MgPd<sub>4</sub>In<sub>3</sub> (#139), neutral palladium-on-indium antisite (8-fold site), 32-atom cell by HISS → mean density of states in a window of roughly ±0.4 eV centred on E<sub>F</sub> 0.274 states/eV per atom
Ti<sub>15</sub>In<sub>6</sub>Bi<sub>2</sub>As (#69) by HSE12 → mean density of states in a window of roughly ±0.4 eV centred on E<sub>F</sub> 0.433 states/eV per atom
InGaAs<sub>2</sub> (#166), thallium substitutional on gallium, 1 in 7 by PBEsol → mean density of states in a window of roughly ±0.4 eV centred on E<sub>F</sub> 0.506 states/eV per atom
GdNi<sub>2</sub>O<sub>4</sub> (#88), neutral nickel-on-gadolinium antisite, 28-atom cell by HSE06 (remark: doubtful: the cells may be in different spin or electronic states, so their differences needn't come from the stated change) → mean density of states in a window of roughly ±0.4 eV centred on E<sub>F</sub> 0.019 states/eV per atom
Sr3PtPd8 (C2/m) by PBEsol → mean density of states in a window of roughly ±0.4 eV centred on E<sub>F</sub> 0.630 states/eV per atom
AlB2-type YB<sub>2</sub>, barium substitutional on yttrium, 1 in 8 by PBEsol → mean density of states in a window of roughly ±0.4 eV centred on E<sub>F</sub> 0.434 states/eV per atom
Ba2TiMoO6 (barium titanium molybdenum oxide) (I4/mmm) by SCAN+rVV10 → mean density of states in a window of roughly ±0.4 eV centred on E<sub>F</sub> 0.350 states/eV per atom
Ti<sub>5</sub>Co<sub>2</sub> (#2) by MS-B86bl → mean density of states in a window of roughly ±0.4 eV centred on E<sub>F</sub> 0.943 states/eV per atom